Relaxed structures from a DFT study of these cases:
- a 2-atom Mn cluster on Pt(111)
- a single Mn adatom on Pt(111)
- a 3-atom Mn cluster on Pt(111)
- a 4-atom Mn cluster on Pt(111)
- a 5-atom Mn cluster on Pt(111)
- a 6-atom Mn cluster on Pt(111)

They can include metastable forms and reference structures, such as a clean host or a free molecule. Learned potentials proposed many of the starting structures, and made any amorphous part.

A slab (MnPt64, net moment 3.9 μB), relaxed in r2SCAN+rVV10 with the first 32 atoms held:
65
Lattice="11.1036 0 0 5.5518 9.616 0 0 0 25.3" pbc="T T F"
Pt 1.388 0.801 2
Pt 4.164 0.801 2
Pt 6.94 0.801 2
Pt 9.716 0.801 2
Pt 2.776 3.205 2
Pt 5.552 3.205 2
Pt 8.328 3.205 2
Pt 11.104 3.205 2
Pt 4.164 5.609 2
Pt 6.94 5.609 2
Pt 9.716 5.609 2
Pt 12.492 5.609 2
Pt 5.552 8.013 2
Pt 8.328 8.013 2
Pt 11.104 8.013 2
Pt 13.879 8.013 2
Pt 2.776 1.603 4.266
Pt 5.552 1.603 4.266
Pt 8.328 1.603 4.266
Pt 11.104 1.603 4.266
Pt 4.164 4.007 4.266
Pt 6.94 4.007 4.266
Pt 9.716 4.007 4.266
Pt 12.492 4.007 4.266
Pt 5.552 6.411 4.266
Pt 8.328 6.411 4.266
Pt 11.104 6.411 4.266
Pt 13.879 6.411 4.266
Pt 6.94 8.815 4.266
Pt 9.716 8.815 4.266
Pt 12.492 8.815 4.266
Pt 15.267 8.815 4.266
Pt 2.776 0.001 6.505
Pt 8.326 0.001 6.506
Pt 11.103 0.001 6.509
Pt 4.16 2.407 6.51
Pt 6.944 2.407 6.51
Pt 9.72 2.409 6.517
Pt 12.486 2.409 6.518
Pt 5.551 4.808 6.506
Pt 8.334 4.81 6.518
Pt 11.102 4.808 6.544
Pt 13.871 4.809 6.518
Pt 6.94 7.211 6.51
Pt 9.717 7.206 6.518
Pt 12.488 7.205 6.518
Pt 15.265 7.211 6.509
Pt 11.103 9.612 6.51
Pt 1.393 0.787 8.794
Pt 4.163 0.802 8.794
Pt 6.934 0.803 8.795
Pt 9.703 0.789 8.794
Pt 11.102 3.138 8.835
Pt 2.783 3.198 8.8
Pt 5.549 3.202 8.795
Pt 8.317 3.2 8.8
Pt 4.174 5.606 8.795
Pt 6.922 5.606 8.794
Pt 9.655 5.643 8.835
Pt 12.544 5.641 8.836
Pt 5.547 8.011 8.792
Pt 8.317 8.027 8.794
Pt 11.1 8.025 8.8
Pt 13.881 8.026 8.795
Mn 11.096 4.805 10.714

A slab (MnPt64, net moment 3.6 μB), relaxed in r2SCAN+rVV10 with the first 32 atoms held:
65
Lattice="11.1036 0 0 5.5518 9.616 0 0 0 25.3" pbc="T T F"
Pt 1.388 0.801 2
Pt 4.164 0.801 2
Pt 6.94 0.801 2
Pt 9.716 0.801 2
Pt 2.776 3.205 2
Pt 5.552 3.205 2
Pt 8.328 3.205 2
Pt 11.104 3.205 2
Pt 4.164 5.609 2
Pt 6.94 5.609 2
Pt 9.716 5.609 2
Pt 12.492 5.609 2
Pt 5.552 8.013 2
Pt 8.328 8.013 2
Pt 11.104 8.013 2
Pt 13.879 8.013 2
Pt 2.776 1.603 4.266
Pt 5.552 1.603 4.266
Pt 8.328 1.603 4.266
Pt 11.104 1.603 4.266
Pt 4.164 4.007 4.266
Pt 6.94 4.007 4.266
Pt 9.716 4.007 4.266
Pt 12.492 4.007 4.266
Pt 5.552 6.411 4.266
Pt 8.328 6.411 4.266
Pt 11.104 6.411 4.266
Pt 13.879 6.411 4.266
Pt 6.94 8.815 4.266
Pt 9.716 8.815 4.266
Pt 12.492 8.815 4.266
Pt 15.267 8.815 4.266
Pt 0.009 0.006 6.514
Pt 2.775 0.008 6.533
Pt 5.543 0.005 6.513
Pt 8.328 0.002 6.503
Pt 1.394 2.4 6.533
Pt 4.155 2.4 6.533
Pt 6.935 2.405 6.511
Pt 9.719 2.405 6.511
Pt 2.775 4.799 6.513
Pt 5.549 4.805 6.511
Pt 8.327 4.808 6.509
Pt 11.104 4.805 6.511
Pt 4.165 7.212 6.503
Pt 6.941 7.215 6.511
Pt 9.713 7.215 6.511
Pt 12.49 7.212 6.503
Pt 4.213 0.77 8.846
Pt 6.948 0.796 8.793
Pt 9.703 0.796 8.794
Pt 5.557 3.21 8.801
Pt 8.323 3.205 8.792
Pt 11.09 3.21 8.8
Pt 2.772 3.266 8.847
Pt 4.162 5.621 8.793
Pt 6.936 5.608 8.792
Pt 9.71 5.607 8.792
Pt 12.486 5.621 8.793
Pt 5.54 8.007 8.793
Pt 8.324 8.001 8.8
Pt 11.11 8.005 8.793
Pt 13.877 8.013 8.791
Pt 1.334 0.771 8.851
Mn 2.782 1.607 10.728

A slab (MnPt64, net moment 4.5 μB), relaxed in RPBE with the first 32 atoms held:
65
Lattice="11.2939 0 0 5.6469 9.7808 0 0 0 25.7336" pbc="T T F"
Pt 1.412 0.815 2.034
Pt 4.235 0.815 2.034
Pt 7.059 0.815 2.034
Pt 9.883 0.815 2.034
Pt 2.824 3.26 2.034
Pt 5.647 3.26 2.034
Pt 8.471 3.26 2.034
Pt 11.294 3.26 2.034
Pt 4.235 5.705 2.034
Pt 7.059 5.705 2.034
Pt 9.883 5.705 2.034
Pt 12.706 5.705 2.034
Pt 5.647 8.15 2.034
Pt 8.471 8.15 2.034
Pt 11.294 8.15 2.034
Pt 14.117 8.15 2.034
Pt 2.824 1.631 4.339
Pt 5.647 1.631 4.339
Pt 8.471 1.631 4.339
Pt 11.294 1.631 4.339
Pt 4.235 4.076 4.339
Pt 7.059 4.076 4.339
Pt 9.883 4.076 4.339
Pt 12.706 4.076 4.339
Pt 5.647 6.521 4.339
Pt 8.471 6.521 4.339
Pt 11.294 6.521 4.339
Pt 14.117 6.521 4.339
Pt 7.059 8.966 4.339
Pt 9.883 8.966 4.339
Pt 12.706 8.966 4.339
Pt 15.529 8.966 4.339
Pt 2.824 0.001 6.613
Pt 8.469 0.001 6.613
Pt 11.293 0.002 6.617
Pt 4.23 2.448 6.617
Pt 7.062 2.448 6.618
Pt 9.887 2.451 6.627
Pt 12.7 2.451 6.627
Pt 5.646 4.89 6.613
Pt 8.478 4.892 6.627
Pt 14.108 4.892 6.627
Pt 7.059 7.335 6.617
Pt 9.884 7.328 6.627
Pt 12.702 7.328 6.627
Pt 15.526 7.335 6.617
Pt 11.293 9.776 6.617
Pt 11.293 4.891 6.653
Pt 1.42 0.801 8.938
Pt 4.236 0.817 8.937
Pt 7.054 0.817 8.937
Pt 9.87 0.801 8.938
Pt 2.833 3.254 8.945
Pt 5.645 3.257 8.937
Pt 8.457 3.254 8.945
Pt 4.25 5.704 8.938
Pt 7.04 5.704 8.938
Pt 5.645 8.15 8.934
Pt 8.461 8.166 8.938
Pt 11.292 8.164 8.945
Pt 14.123 8.166 8.938
Pt 11.292 3.188 8.988
Pt 9.818 5.742 8.988
Pt 12.766 5.741 8.988
Mn 11.291 4.89 10.864

A slab (MnPt64, net moment 4.5 μB), relaxed in PBEsol with the first 32 atoms held:
65
Lattice="11.0829 0 0 5.5415 9.5981 0 0 0 25.2529" pbc="T T F"
Pt 1.386 0.799 1.996
Pt 4.156 0.799 1.996
Pt 6.927 0.799 1.996
Pt 9.698 0.799 1.996
Pt 2.771 3.199 1.996
Pt 5.542 3.199 1.996
Pt 8.312 3.199 1.996
Pt 11.083 3.199 1.996
Pt 4.156 5.599 1.996
Pt 6.927 5.599 1.996
Pt 9.698 5.599 1.996
Pt 12.469 5.599 1.996
Pt 5.542 7.998 1.996
Pt 8.312 7.998 1.996
Pt 11.083 7.998 1.996
Pt 13.853 7.998 1.996
Pt 2.771 1.6 4.258
Pt 5.542 1.6 4.258
Pt 8.312 1.6 4.258
Pt 11.083 1.6 4.258
Pt 4.156 4 4.258
Pt 6.927 4 4.258
Pt 9.698 4 4.258
Pt 12.469 4 4.258
Pt 5.542 6.399 4.258
Pt 8.312 6.399 4.258
Pt 11.083 6.399 4.258
Pt 13.853 6.399 4.258
Pt 6.927 8.799 4.258
Pt 9.698 8.799 4.258
Pt 12.469 8.799 4.258
Pt 15.239 8.799 4.258
Pt 0 0.002 6.495
Pt 2.772 0.002 6.492
Pt 8.311 0.002 6.492
Pt 4.153 2.402 6.496
Pt 6.93 2.402 6.496
Pt 9.701 2.404 6.503
Pt 12.465 2.404 6.503
Pt 5.542 4.798 6.492
Pt 8.318 4.801 6.503
Pt 11.083 4.8 6.53
Pt 13.849 4.801 6.503
Pt 4.155 7.199 6.495
Pt 6.928 7.199 6.495
Pt 9.7 7.194 6.503
Pt 12.467 7.194 6.503
Pt 11.083 9.595 6.496
Pt 1.396 0.786 8.769
Pt 4.159 0.802 8.769
Pt 6.925 0.802 8.769
Pt 9.688 0.786 8.769
Pt 11.083 3.128 8.805
Pt 2.78 3.195 8.775
Pt 5.542 3.197 8.768
Pt 8.303 3.195 8.775
Pt 4.174 5.599 8.769
Pt 6.91 5.599 8.769
Pt 9.635 5.636 8.804
Pt 12.532 5.636 8.804
Pt 5.542 7.999 8.767
Pt 8.305 8.015 8.769
Pt 11.083 8.01 8.775
Pt 13.862 8.015 8.769
Mn 11.083 4.8 10.633

A slab (Mn2Pt64), relaxed in r2SCAN+rVV10 with the first 32 atoms held:
66
Lattice="11.1036 0 0 5.5518 9.616 0 0 0 25.3" pbc="T T F"
Pt 1.388 0.801 2
Pt 4.164 0.801 2
Pt 6.94 0.801 2
Pt 9.716 0.801 2
Pt 2.776 3.205 2
Pt 5.552 3.205 2
Pt 8.328 3.205 2
Pt 11.104 3.205 2
Pt 4.164 5.609 2
Pt 6.94 5.609 2
Pt 9.716 5.609 2
Pt 12.492 5.609 2
Pt 5.552 8.013 2
Pt 8.328 8.013 2
Pt 11.104 8.013 2
Pt 13.879 8.013 2
Pt 2.776 1.603 4.266
Pt 5.552 1.603 4.266
Pt 8.328 1.603 4.266
Pt 11.104 1.603 4.266
Pt 4.164 4.007 4.266
Pt 6.94 4.007 4.266
Pt 9.716 4.007 4.266
Pt 12.492 4.007 4.266
Pt 5.552 6.411 4.266
Pt 8.328 6.411 4.266
Pt 11.104 6.411 4.266
Pt 13.879 6.411 4.266
Pt 6.94 8.815 4.266
Pt 9.716 8.815 4.266
Pt 12.492 8.815 4.266
Pt 15.267 8.815 4.266
Pt 0.002 0.001 6.505
Pt 2.789 0.002 6.517
Pt 5.561 0.007 6.549
Pt 8.318 0.01 6.534
Pt 1.394 2.403 6.506
Pt 4.176 2.402 6.523
Pt 6.942 2.399 6.55
Pt 9.715 2.405 6.515
Pt 2.784 4.811 6.506
Pt 5.561 4.803 6.517
Pt 8.329 4.806 6.514
Pt 11.108 4.81 6.51
Pt 4.168 7.218 6.505
Pt 6.951 7.211 6.515
Pt 9.723 7.219 6.514
Pt 12.494 7.219 6.515
Pt 1.38 0.796 8.799
Pt 4.102 0.839 8.84
Pt 9.749 0.797 8.802
Pt 2.758 3.222 8.797
Pt 8.404 3.246 8.829
Pt 11.127 3.205 8.799
Pt 5.494 3.252 8.841
Pt 4.169 5.629 8.798
Pt 6.949 5.619 8.812
Pt 9.722 5.613 8.799
Pt 12.508 5.598 8.798
Pt 11.113 7.938 8.83
Pt 5.565 8.013 8.799
Pt 8.332 8.013 8.813
Pt 13.906 7.996 8.802
Pt 6.99 0.779 8.896
Mn 6.963 2.547 10.747
Mn 11 9.538 10.747

A slab (Mn2Pt64), relaxed in r2SCAN+rVV10 with the first 32 atoms held:
66
Lattice="11.1036 0 0 5.5518 9.616 0 0 0 25.3" pbc="T T F"
Pt 1.388 0.801 2
Pt 4.164 0.801 2
Pt 6.94 0.801 2
Pt 9.716 0.801 2
Pt 2.776 3.205 2
Pt 5.552 3.205 2
Pt 8.328 3.205 2
Pt 11.104 3.205 2
Pt 4.164 5.609 2
Pt 6.94 5.609 2
Pt 9.716 5.609 2
Pt 12.492 5.609 2
Pt 5.552 8.013 2
Pt 8.328 8.013 2
Pt 11.104 8.013 2
Pt 13.879 8.013 2
Pt 2.776 1.603 4.266
Pt 5.552 1.603 4.266
Pt 8.328 1.603 4.266
Pt 11.104 1.603 4.266
Pt 4.164 4.007 4.266
Pt 6.94 4.007 4.266
Pt 9.716 4.007 4.266
Pt 12.492 4.007 4.266
Pt 5.552 6.411 4.266
Pt 8.328 6.411 4.266
Pt 11.104 6.411 4.266
Pt 13.879 6.411 4.266
Pt 6.94 8.815 4.266
Pt 9.716 8.815 4.266
Pt 12.492 8.815 4.266
Pt 15.267 8.815 4.266
Pt 0 0.001 6.514
Pt 8.332 0.005 6.511
Pt 4.164 2.405 6.497
Pt 6.946 2.41 6.51
Pt 9.715 2.414 6.533
Pt 12.486 2.409 6.503
Pt 5.559 4.812 6.51
Pt 8.331 4.811 6.55
Pt 11.086 4.811 6.541
Pt 13.876 4.811 6.503
Pt 4.169 7.215 6.511
Pt 6.947 7.208 6.533
Pt 9.709 7.197 6.541
Pt 12.489 7.212 6.511
Pt 8.328 9.61 6.503
Pt 11.104 9.612 6.503
Pt 1.393 0.806 8.79
Pt 4.164 0.81 8.791
Pt 6.929 0.793 8.792
Pt 9.714 0.792 8.808
Pt 2.783 3.204 8.791
Pt 5.529 3.194 8.792
Pt 8.27 3.165 8.847
Pt 11.16 3.176 8.842
Pt 4.149 5.607 8.792
Pt 6.875 5.582 8.847
Pt 12.512 5.616 8.799
Pt 5.542 8.019 8.808
Pt 11.118 8.03 8.799
Pt 13.881 8.016 8.795
Pt 8.329 8.079 8.842
Pt 9.753 5.633 8.92
Mn 9.72 3.86 10.765
Mn 8.201 6.49 10.765

A slab (Mn2Pt64), relaxed in RPBE with the first 32 atoms held:
66
Lattice="11.2939 0 0 5.6469 9.7808 0 0 0 25.7336" pbc="T T F"
Pt 1.412 0.815 2.034
Pt 4.235 0.815 2.034
Pt 7.059 0.815 2.034
Pt 9.883 0.815 2.034
Pt 2.824 3.26 2.034
Pt 5.647 3.26 2.034
Pt 8.471 3.26 2.034
Pt 11.294 3.26 2.034
Pt 4.235 5.705 2.034
Pt 7.059 5.705 2.034
Pt 9.883 5.705 2.034
Pt 12.706 5.705 2.034
Pt 5.647 8.15 2.034
Pt 8.471 8.15 2.034
Pt 11.294 8.15 2.034
Pt 14.117 8.15 2.034
Pt 2.824 1.631 4.339
Pt 5.647 1.631 4.339
Pt 8.471 1.631 4.339
Pt 11.294 1.631 4.339
Pt 4.235 4.076 4.339
Pt 7.059 4.076 4.339
Pt 9.883 4.076 4.339
Pt 12.706 4.076 4.339
Pt 5.647 6.521 4.339
Pt 8.471 6.521 4.339
Pt 11.294 6.521 4.339
Pt 14.117 6.521 4.339
Pt 7.059 8.966 4.339
Pt 9.883 8.966 4.339
Pt 12.706 8.966 4.339
Pt 15.529 8.966 4.339
Pt 2.835 0.001 6.625
Pt 8.459 0.009 6.641
Pt 1.414 2.442 6.612
Pt 4.246 2.441 6.633
Pt 9.876 2.446 6.625
Pt 2.829 4.892 6.612
Pt 5.653 4.883 6.625
Pt 8.47 4.885 6.624
Pt 11.295 4.891 6.617
Pt 4.238 7.339 6.61
Pt 7.068 7.332 6.621
Pt 9.888 7.342 6.624
Pt 12.704 7.343 6.626
Pt 5.646 9.779 6.61
Pt 5.653 0.006 6.657
Pt 7.059 2.44 6.657
Pt 1.4 0.809 8.941
Pt 9.92 0.807 8.944
Pt 2.8 3.277 8.939
Pt 11.316 3.259 8.942
Pt 4.238 5.724 8.94
Pt 9.887 5.706 8.943
Pt 12.721 5.693 8.942
Pt 5.659 8.147 8.942
Pt 14.146 8.127 8.944
Pt 7.119 0.783 9.033
Pt 4.163 0.852 8.992
Pt 5.581 3.308 8.992
Pt 8.545 3.298 8.99
Pt 7.065 5.712 8.954
Pt 8.47 8.147 8.954
Pt 11.301 8.072 8.991
Mn 7.059 2.556 10.891
Mn 11.202 9.73 10.892

A slab (Mn2Pt64), relaxed in PBEsol with the first 32 atoms held:
66
Lattice="11.0829 0 0 5.5415 9.5981 0 0 0 25.2529" pbc="T T F"
Pt 1.386 0.799 1.996
Pt 4.156 0.799 1.996
Pt 6.927 0.799 1.996
Pt 9.698 0.799 1.996
Pt 2.771 3.199 1.996
Pt 5.542 3.199 1.996
Pt 8.312 3.199 1.996
Pt 11.083 3.199 1.996
Pt 4.156 5.599 1.996
Pt 6.927 5.599 1.996
Pt 9.698 5.599 1.996
Pt 12.469 5.599 1.996
Pt 5.542 7.998 1.996
Pt 8.312 7.998 1.996
Pt 11.083 7.998 1.996
Pt 13.853 7.998 1.996
Pt 2.771 1.6 4.258
Pt 5.542 1.6 4.258
Pt 8.312 1.6 4.258
Pt 11.083 1.6 4.258
Pt 4.156 4 4.258
Pt 6.927 4 4.258
Pt 9.698 4 4.258
Pt 12.469 4 4.258
Pt 5.542 6.399 4.258
Pt 8.312 6.399 4.258
Pt 11.083 6.399 4.258
Pt 13.853 6.399 4.258
Pt 6.927 8.799 4.258
Pt 9.698 8.799 4.258
Pt 12.469 8.799 4.258
Pt 15.239 8.799 4.258
Pt 2.778 0.001 6.503
Pt 5.544 0.004 6.529
Pt 8.307 0.004 6.511
Pt 1.385 2.397 6.492
Pt 4.162 2.397 6.508
Pt 6.926 2.397 6.529
Pt 9.693 2.399 6.504
Pt 2.773 4.801 6.492
Pt 5.545 4.793 6.503
Pt 8.311 4.794 6.503
Pt 11.083 4.8 6.496
Pt 4.159 7.2 6.49
Pt 6.934 7.195 6.499
Pt 9.702 7.203 6.503
Pt 12.466 7.204 6.504
Pt 5.542 9.595 6.49
Pt 1.37 0.795 8.773
Pt 4.084 0.836 8.813
Pt 6.993 0.763 8.826
Pt 9.733 0.792 8.776
Pt 2.743 3.216 8.771
Pt 5.474 3.245 8.813
Pt 8.377 3.234 8.815
Pt 11.098 3.199 8.774
Pt 4.153 5.616 8.773
Pt 6.93 5.604 8.783
Pt 9.699 5.599 8.776
Pt 12.477 5.587 8.774
Pt 11.086 7.926 8.815
Pt 5.551 7.994 8.772
Pt 8.309 7.994 8.783
Pt 13.879 7.973 8.776
Mn 6.903 2.463 10.661
Mn 11.017 9.589 10.661

A slab (Mn3Pt64, net moment 4.9 μB), relaxed in r2SCAN+rVV10 with the first 32 atoms held:
67
Lattice="11.1036 0 0 5.5518 9.616 0 0 0 25.3" pbc="T T F"
Pt 1.388 0.801 2
Pt 4.164 0.801 2
Pt 6.94 0.801 2
Pt 9.716 0.801 2
Pt 2.776 3.205 2
Pt 5.552 3.205 2
Pt 8.328 3.205 2
Pt 11.104 3.205 2
Pt 4.164 5.609 2
Pt 6.94 5.609 2
Pt 9.716 5.609 2
Pt 12.492 5.609 2
Pt 5.552 8.013 2
Pt 8.328 8.013 2
Pt 11.104 8.013 2
Pt 13.879 8.013 2
Pt 2.776 1.603 4.266
Pt 5.552 1.603 4.266
Pt 8.328 1.603 4.266
Pt 11.104 1.603 4.266
Pt 4.164 4.007 4.266
Pt 6.94 4.007 4.266
Pt 9.716 4.007 4.266
Pt 12.492 4.007 4.266
Pt 5.552 6.411 4.266
Pt 8.328 6.411 4.266
Pt 11.104 6.411 4.266
Pt 13.879 6.411 4.266
Pt 6.94 8.815 4.266
Pt 9.716 8.815 4.266
Pt 12.492 8.815 4.266
Pt 15.267 8.815 4.266
Pt -0.001 0 6.511
Pt 4.163 2.404 6.506
Pt 6.945 2.405 6.505
Pt 9.719 2.409 6.518
Pt 12.489 2.41 6.516
Pt 5.554 4.813 6.505
Pt 8.337 4.814 6.526
Pt 13.876 4.81 6.517
Pt 6.945 7.213 6.518
Pt 12.486 7.21 6.549
Pt 15.259 7.212 6.518
Pt 8.331 9.612 6.515
Pt 11.103 9.613 6.517
Pt 13.875 9.61 6.519
Pt 11.103 4.814 6.55
Pt 9.72 7.21 6.55
Pt 1.386 0.802 8.802
Pt 4.156 0.824 8.806
Pt 6.944 0.824 8.806
Pt 9.71 0.799 8.804
Pt 11.102 3.129 8.848
Pt 2.791 3.189 8.806
Pt 5.552 3.207 8.796
Pt 8.311 3.189 8.809
Pt 4.185 5.604 8.806
Pt 6.917 5.605 8.809
Pt 5.545 8.011 8.804
Pt 8.26 8.052 8.848
Pt 9.661 5.579 8.88
Pt 12.547 5.575 8.857
Pt 13.934 8.046 8.86
Pt 11.101 8.08 8.857
Mn 11.115 4.696 10.802
Mn 12.532 7.237 10.798
Mn 9.623 7.279 10.802

A slab (Mn3Pt64, net moment 4.6 μB), relaxed in r2SCAN+rVV10 with the first 32 atoms held:
67
Lattice="11.1036 0 0 5.5518 9.616 0 0 0 25.3" pbc="T T F"
Pt 1.388 0.801 2
Pt 4.164 0.801 2
Pt 6.94 0.801 2
Pt 9.716 0.801 2
Pt 2.776 3.205 2
Pt 5.552 3.205 2
Pt 8.328 3.205 2
Pt 11.104 3.205 2
Pt 4.164 5.609 2
Pt 6.94 5.609 2
Pt 9.716 5.609 2
Pt 12.492 5.609 2
Pt 5.552 8.013 2
Pt 8.328 8.013 2
Pt 11.104 8.013 2
Pt 13.879 8.013 2
Pt 2.776 1.603 4.266
Pt 5.552 1.603 4.266
Pt 8.328 1.603 4.266
Pt 11.104 1.603 4.266
Pt 4.164 4.007 4.266
Pt 6.94 4.007 4.266
Pt 9.716 4.007 4.266
Pt 12.492 4.007 4.266
Pt 5.552 6.411 4.266
Pt 8.328 6.411 4.266
Pt 11.104 6.411 4.266
Pt 13.879 6.411 4.266
Pt 6.94 8.815 4.266
Pt 9.716 8.815 4.266
Pt 12.492 8.815 4.266
Pt 15.267 8.815 4.266
Pt 5.554 0 6.506
Pt 4.163 2.402 6.513
Pt 6.947 2.402 6.513
Pt 9.727 2.398 6.533
Pt 12.486 2.398 6.534
Pt 2.781 4.808 6.507
Pt 5.555 4.815 6.513
Pt 8.329 4.808 6.507
Pt 11.106 4.8 6.506
Pt 4.171 7.223 6.535
Pt 6.938 7.224 6.536
Pt 9.713 7.212 6.504
Pt 12.499 7.212 6.504
Pt 8.322 9.613 6.531
Pt 13.891 9.613 6.531
Pt 0.003 0 6.564
Pt 4.194 0.806 8.806
Pt 6.919 0.806 8.806
Pt 2.796 3.224 8.806
Pt 5.556 3.208 8.797
Pt 8.317 3.224 8.806
Pt 4.159 5.59 8.807
Pt 6.953 5.59 8.807
Pt 9.728 5.607 8.793
Pt 12.488 5.607 8.794
Pt 11.107 8.004 8.792
Pt 1.456 0.833 8.875
Pt 9.657 0.833 8.874
Pt 11.108 3.251 8.869
Pt 5.556 7.954 8.893
Pt 8.388 7.986 8.855
Pt 13.827 7.984 8.853
Mn 11.106 1.639 10.815
Mn 7.042 8.765 10.819
Mn 15.169 8.765 10.818

A slab (Mn3Pt64, net moment 4.8 μB), relaxed in RPBE with the first 32 atoms held:
67
Lattice="11.2939 0 0 5.6469 9.7808 0 0 0 25.7336" pbc="T T F"
Pt 1.412 0.815 2.034
Pt 4.235 0.815 2.034
Pt 7.059 0.815 2.034
Pt 9.883 0.815 2.034
Pt 2.824 3.26 2.034
Pt 5.647 3.26 2.034
Pt 8.471 3.26 2.034
Pt 11.294 3.26 2.034
Pt 4.235 5.705 2.034
Pt 7.059 5.705 2.034
Pt 9.883 5.705 2.034
Pt 12.706 5.705 2.034
Pt 5.647 8.15 2.034
Pt 8.471 8.15 2.034
Pt 11.294 8.15 2.034
Pt 14.117 8.15 2.034
Pt 2.824 1.631 4.339
Pt 5.647 1.631 4.339
Pt 8.471 1.631 4.339
Pt 11.294 1.631 4.339
Pt 4.235 4.076 4.339
Pt 7.059 4.076 4.339
Pt 9.883 4.076 4.339
Pt 12.706 4.076 4.339
Pt 5.647 6.521 4.339
Pt 8.471 6.521 4.339
Pt 11.294 6.521 4.339
Pt 14.117 6.521 4.339
Pt 7.059 8.966 4.339
Pt 9.883 8.966 4.339
Pt 12.706 8.966 4.339
Pt 15.529 8.966 4.339
Pt 11.291 -0.001 6.617
Pt 4.233 2.444 6.61
Pt 7.063 2.445 6.61
Pt 9.886 2.45 6.627
Pt 12.7 2.451 6.625
Pt 5.648 4.896 6.61
Pt 8.48 4.897 6.635
Pt 14.112 4.892 6.625
Pt 7.064 7.337 6.627
Pt 15.517 7.336 6.628
Pt 8.472 9.774 6.625
Pt 11.292 9.776 6.625
Pt 14.111 9.771 6.628
Pt 11.292 4.896 6.658
Pt 9.885 7.332 6.658
Pt 12.699 7.332 6.656
Pt 1.406 0.813 8.946
Pt 4.223 0.843 8.948
Pt 7.064 0.842 8.948
Pt 9.875 0.81 8.948
Pt 2.841 3.237 8.948
Pt 5.646 3.261 8.937
Pt 4.261 5.698 8.948
Pt 5.638 8.149 8.948
Pt 8.45 3.239 8.951
Pt 11.291 3.179 9.006
Pt 7.029 5.7 8.951
Pt 9.817 5.668 9.028
Pt 12.772 5.662 8.998
Pt 8.398 8.19 9.006
Pt 11.288 8.232 8.999
Pt 14.17 8.182 9.023
Mn 11.318 4.807 10.944
Mn 12.703 7.335 10.935
Mn 9.821 7.4 10.944

A slab (Mn3Pt64, net moment 4.7 μB), relaxed in PBEsol with the first 32 atoms held:
67
Lattice="11.0829 0 0 5.5415 9.5981 0 0 0 25.2529" pbc="T T F"
Pt 1.386 0.799 1.996
Pt 4.156 0.799 1.996
Pt 6.927 0.799 1.996
Pt 9.698 0.799 1.996
Pt 2.771 3.199 1.996
Pt 5.542 3.199 1.996
Pt 8.312 3.199 1.996
Pt 11.083 3.199 1.996
Pt 4.156 5.599 1.996
Pt 6.927 5.599 1.996
Pt 9.698 5.599 1.996
Pt 12.469 5.599 1.996
Pt 5.542 7.998 1.996
Pt 8.312 7.998 1.996
Pt 11.083 7.998 1.996
Pt 13.853 7.998 1.996
Pt 2.771 1.6 4.258
Pt 5.542 1.6 4.258
Pt 8.312 1.6 4.258
Pt 11.083 1.6 4.258
Pt 4.156 4 4.258
Pt 6.927 4 4.258
Pt 9.698 4 4.258
Pt 12.469 4 4.258
Pt 5.542 6.399 4.258
Pt 8.312 6.399 4.258
Pt 11.083 6.399 4.258
Pt 13.853 6.399 4.258
Pt 6.927 8.799 4.258
Pt 9.698 8.799 4.258
Pt 12.469 8.799 4.258
Pt 15.239 8.799 4.258
Pt 5.539 0.002 6.5
Pt 4.155 2.399 6.491
Pt 6.931 2.4 6.491
Pt 9.7 2.401 6.507
Pt 12.464 2.403 6.504
Pt 2.771 4.797 6.5
Pt 5.543 4.803 6.491
Pt 8.318 4.803 6.512
Pt 11.081 4.801 6.529
Pt 6.929 7.2 6.507
Pt 9.697 7.197 6.529
Pt 12.464 7.197 6.528
Pt 15.229 7.199 6.509
Pt 8.312 9.594 6.504
Pt 13.849 9.59 6.509
Pt 16.622 9.597 6.498
Pt 1.378 0.796 8.781
Pt 4.143 0.827 8.782
Pt 6.933 0.827 8.781
Pt 9.69 0.793 8.783
Pt 11.079 3.123 8.829
Pt 2.787 3.175 8.782
Pt 5.541 3.2 8.771
Pt 8.293 3.179 8.784
Pt 4.182 5.592 8.781
Pt 6.899 5.594 8.784
Pt 9.634 5.563 8.837
Pt 12.537 5.552 8.806
Pt 5.531 7.997 8.783
Pt 8.244 8.034 8.829
Pt 13.899 8.025 8.847
Pt 11.076 8.082 8.806
Mn 11.115 4.748 10.718
Mn 12.419 7.171 10.7
Mn 9.669 7.253 10.718

A slab (Mn4Pt64, net moment 2.1 μB), relaxed in r2SCAN+rVV10 with the first 32 atoms held:
68
Lattice="11.1036 0 0 5.5518 9.616 0 0 0 25.3" pbc="T T F"
Pt 1.388 0.801 2
Pt 4.164 0.801 2
Pt 6.94 0.801 2
Pt 9.716 0.801 2
Pt 2.776 3.205 2
Pt 5.552 3.205 2
Pt 8.328 3.205 2
Pt 11.104 3.205 2
Pt 4.164 5.609 2
Pt 6.94 5.609 2
Pt 9.716 5.609 2
Pt 12.492 5.609 2
Pt 5.552 8.013 2
Pt 8.328 8.013 2
Pt 11.104 8.013 2
Pt 13.879 8.013 2
Pt 2.776 1.603 4.266
Pt 5.552 1.603 4.266
Pt 8.328 1.603 4.266
Pt 11.104 1.603 4.266
Pt 4.164 4.007 4.266
Pt 6.94 4.007 4.266
Pt 9.716 4.007 4.266
Pt 12.492 4.007 4.266
Pt 5.552 6.411 4.266
Pt 8.328 6.411 4.266
Pt 11.104 6.411 4.266
Pt 13.879 6.411 4.266
Pt 6.94 8.815 4.266
Pt 9.716 8.815 4.266
Pt 12.492 8.815 4.266
Pt 15.267 8.815 4.266
Pt 2.771 -0.001 6.518
Pt 5.552 0.003 6.517
Pt 11.102 0 6.548
Pt 4.155 2.402 6.519
Pt 6.945 2.4 6.526
Pt 9.714 2.404 6.548
Pt 12.482 2.399 6.549
Pt 5.551 4.808 6.508
Pt 8.327 4.803 6.517
Pt 11.1 4.805 6.518
Pt 13.873 4.802 6.519
Pt 6.934 7.215 6.517
Pt 9.716 7.213 6.511
Pt 12.493 7.212 6.517
Pt 15.266 7.22 6.526
Pt 13.874 9.614 6.537
Pt 4.163 0.792 8.815
Pt 9.687 0.786 8.843
Pt 5.538 3.215 8.807
Pt 4.164 5.594 8.807
Pt 6.939 5.61 8.809
Pt 9.703 5.63 8.812
Pt 12.482 5.615 8.815
Pt 8.338 7.994 8.812
Pt 11.098 8.011 8.816
Pt 1.44 0.763 8.865
Pt 6.867 0.831 8.854
Pt 2.824 3.234 8.856
Pt 8.26 3.25 8.867
Pt 11.095 3.271 8.865
Pt 5.555 7.934 8.867
Pt 13.867 7.937 8.854
Mn 1.439 2.434 10.8
Mn 9.63 2.469 10.826
Mn 5.565 9.51 10.826
Mn 13.724 9.527 10.799
